{"formula": "matlockite-type BaFCl", "sg": "P4/nmm", "case": "+1.2% shear strain between [001] and [110]", "xc": "r²SCAN+D4", "static relative permittivity": 8}
{"formula": "Ba2LaTaO6", "sg": "C2/m", "case": "(001) biaxial strain, ε = -3%", "lab value": "unstrained Ba(La0.5Ta0.5)O3 (alloy): static permittivity = 27.1 (ceramic, at 8.7 GHz)", "xc": "r²SCAN", "static relative permittivity": 30}
{"formula": "scheelite-type ScVO4", "xc": "r²SCAN", "static relative permittivity": 22}
{"formula": "RbK2TlBr4", "sg": "P2/m", "xc": "r²SCAN", "static relative permittivity": 8}
{"formula": "Na4Cl3Br", "sg": "Pm-3m", "xc": "r²SCAN", "static relative permittivity": 6}
{"formula": "Hf2GeN4", "sg": "I-42d", "case": "+2.4% uniaxial deformation along [001]", "xc": "r²SCAN", "static relative permittivity": 27}
{"formula": "Hf2ZrPbO8", "sg": "I-4", "xc": "PBEsol", "static relative permittivity": 79}
{"formula": "Ba2AlNbO6", "sg": "Fm-3m", "case": "external pressure of 1.5 GPa", "xc": "PBEsol", "static relative permittivity": 25}
{"formula": "FrAuS", "sg": "Cmcm", "xc": "r²SCAN", "static relative permittivity": 8}
{"formula": "CdZn5S4Se2", "sg": "P3m1", "case": "external pressure of 1 GPa", "xc": "PBEsol", "static relative permittivity": 9}
{"formula": "Na2TaBiO6", "sg": "R3", "xc": "r²SCAN", "static relative permittivity": 51}
{"formula": "vacancy-ordered double perovskite Rb2SnCl6", "sg": "Fm-3m", "xc": "PBEsol", "static relative permittivity": 8}
{"formula": "MgGeP2O8", "sg": "C2/m", "case": "+1% uniaxial deformation along [001]", "xc": "PBEsol", "static relative permittivity": 9}
{"formula": "Rb3AlGa2O6", "sg": "C2/m", "xc": "r²SCAN", "static relative permittivity": 12}
{"formula": "Zn6SnO8", "sg": "Fm-3m", "xc": "PBEsol", "remark": "doubtful", "static relative permittivity": 21}
{"formula": "Ge3Se4O2", "sg": "P1", "case": "(010) biaxial strain, ε = -2.4%", "xc": "PBEsol", "static relative permittivity": 14}